PBEsol on HSE06 geometries gives the model's only In atom bonded to four O in the amorphous In3GaZn2O8 in a stack of a-Al2O3/a-In3GaZn2O8 stack (remark: atoms' shifts narrowly missed their lab check; one small model of the interface) an In 3d binding energy shift in the initial-state approximation, relative to the average binding energy in the interior of the amorphous In3GaZn2O8 of 0.54 eV. ωB97M-V//ωB97X-D3(BJ) gives the gas-phase dissociative electron attachment e⁻ + BBrI → BBr + I⁻ (remark: not checked against measurements) a thermodynamic threshold (T = 0 K) of -1.13 eV. r2SCAN+rVV10 predicts that Ru(EtCp)2 adsorbed on a free monolayer of WSe2 (coverage 0.66 × 10¹⁴ cm⁻², molecular state) has an energy cost of deforming the surface to its adsorbed geometry of 0.00 eV, a ΔE_def of the adsorbate of 0.02 eV, an adsorbate-surface interaction energy relative to the deformed fragments of -0.68 eV and a dispersion component of the adsorption energy from the nonlocal correlation functional of -0.57 eV. r2SCAN+rVV10 gives SiI4 on Ru(0001) precovered with 0.25 ML O in hcp sites, (2×2) cell (coverage 0.99 × 10¹⁴ cm⁻², molecular state) (remark: not checked against measurements; at best metastable, as a reacted form is lower in r2SCAN+rVV10) an adsorption energy, negative when adsorption is favourable of -3.31 eV. r2SCAN-D4/SMD//B3LYP-D4 with 12 explicit outer waters predicts that the conversion of [Mn(H2O)6]²⁺ to dissolved [Mn(C2O4)(H2O)4] in water with uptake of one C2O4²⁻ and loss of 2 H2O (ligand, in any protonation state: oxalate) (remark: the same calculation in ωB97M-V/SMD missed its lab check; the method's mean absolute error on like measurements is 1.9 log units) has a decadic logarithm of the complexation constant at 25 °C of 7.2. LDA predicts that a 3-layer stack of InSe in AbbA BccB AbbA stacking (stacking listed bottom to top, anions in uppercase, under an out-of-plane electric field D/ε0, positive pointing up, fixed atomic positions) (remark: not checked against measurements) has a calculated electronic band gap with a field of 2 V/nm applied of 0.759 eV. PBE0-D3(BJ) on r2SCAN+rVV10 geometries gives the reaction Si-O + HBr → Si-Br + H-O of one molecule with one Si-O bond in SiO2 in non-crystalline form (one bond selected for low E_TS, r = 1.63 Å, CN(attacked Si) = 4 O, CN(leaving O) = 2 Si, θ(Si–O–Si) = 122°) (remark: barely checked against measurements; a learned potential made the glass; probably about 0.2 eV too low, to judge by coupled cluster on molecules) a TS energy (relative to the isolated molecule and bare glass) of 0.69 eV and an energy barrier relative to the most stable pre-reaction complex at the bond of 1.22 eV. HSE06+rVV10 on r2SCAN+rVV10 geometries predicts that one Ga atom on free-standing monolayer 1T-PtS2 with one S vacancy in the upper face (remark: the same calculation in r2SCAN+rVV10 missed its lab check; may not be converged; a lower state that displaces an atom of the sheet isn't counted) has an E_bind at the most favourable binding site, free-atom reference, positive when bound of 3.37 eV and a ΔE_min (ref. adatom on pristine sheet) of -1.64 eV. transition-state theory on HSE06-D3(BJ)//r2SCAN+rVV10 gives the reaction MoF5* + H2 → MoHF4* + HF on β-Si3N4(0001) with 6.0 OH and 6.0 NH per nm², carrying the product of O-H* + MoF6 → O-MoF5* + HF (1.50 nm² cell, gas at 10 Pa) (remark: not checked against measurements; the slab has a lower form) a log10 of the net turnover frequency in s⁻¹ at 150 °C, neglecting competing reactions of -15.0, a log10 of the net turnover frequency in s⁻¹ at 250 °C, neglecting competing reactions of -11.7, a log10 of the net turnover frequency in s⁻¹ at 350 °C, neglecting competing reactions of -9.5 and a log10 of the net turnover frequency in s⁻¹ at 450 °C, neglecting competing reactions of -7.9. ωB97M-V//r2SCAN+rVV10 predicts that CO adsorbate on a clean AlN(10-10) substrate (coverage 1.08 × 10¹⁴ cm⁻², molecular state) (remark: not checked against measurements) has an adsorption energy, negative when adsorption is favourable of -0.65 eV. HSE06 ΔSCF predicts that an O atom (bonded to 2 Si at 1.62 to 1.65 Å with an angle of 139°; 3.3 Å from the defect's centre; 0.6 Å into the amorphous SiO2 from the Si/SiO2 interface at the channel's lower face) at a Si dangling bond (backed by three Si, a centre of the Pb family) (charge 0; spin moment 1 μB; 0.9 Å into the Si from the Si/SiO2 interface at the channel's lower face) in a stack of HfO2/SiO2 bilayer on (110) silicon (remark: atoms' shifts narrowly missed their lab check; one small model of the interface; the mean of any spin-split line) has an O 1s XPS chemical shift from the mean line inside the amorphous SiO2 on the top face of the channel in the defect-free stack of -0.80 eV. r2SCAN+rVV10//rev-vdW-DF2 predicts that splitting of MoO(CH2CHCH2)* into co-products MoO* and CH2CHCH2* on the (321) face of molybdenum (remark: this method puts whole depositions too far uphill) has a ΔE of reaction with adsorbates at infinite separation of -0.38 eV. HSE06 ΔSCF predicts that a Si atom (bonded to 3 O at 1.66 to 1.76 Å and 2 C at 2.02 to 2.12 Å; bonded to the added C; 1.2 Å into the amorphous SiO2 from the interface at the C face (000-1) of 4H-SiC) at interstitial C (charge 0; 0.4 Å into the amorphous SiO2 from the interface at the C face (000-1) of 4H-SiC) in a stack of SiO2 on the polar faces of 4H-SiC (model 3) (remark: atoms' shifts narrowly missed their lab check; one small model of the interface; a lower structure may be missing; the frozen core made Si's shifts 12% too large in test molecules; includes this model's interface dipole; not converged with the cell's size) has an E_B(Si 2p) − ⟨E_B⟩(Si 2p inside defect-free 4H-SiC) of 1.76 eV. r2SCAN+rVV10 predicts that rutile-phase TiO2 ((110)-oriented film under +1% biaxial strain, space group Imma) (remark: not checked against measurements; its symmetry isn't settled) has an average Ti–ligand bond length of 1.958 Å, a minimum first-shell bond length R_min of Ti of 1.887 Å, an effective coordination number of Ti of 5.9, a max. Ti displacement from ideal site of 0.12 Å and a max. O displacement from ideal site of 0.01 Å. scalar-relativistic MP2 gives an isolated system of one neutral hydrogen atom and one neutral titanium atom (lowest state identified, atoms colliding head-on, vs. initial relative kinetic energy) (remark: not checked against measurements) a r_min(E = 1000 eV) of 0.1412 Å and a r_min(E = 3000 eV) of 0.0678 Å. PBEsol + Boltzmann transport with a constant mean free path predicts that orthorhombic Na3B20 (Cmmm, No. 65) (geometry optimized at the r²SCAN level, axis convention c < a < b) (remark: not checked against measurements) has a transverse orbital magnetoresistance ratio averaged over three axes for field times mean free path of 100 T nm of 1.8 %, a transverse orbital magnetoresistance ratio averaged over three axes for field times mean free path of 1000 T nm of 45 %, an orbital magnetoresistance with field parallel to current (average of three axes, B times mean free path = 100 T nm) of 0.43 % and an orbital magnetoresistance with field parallel to current (average of three axes, B times mean free path = 1000 T nm) of 8.1 %.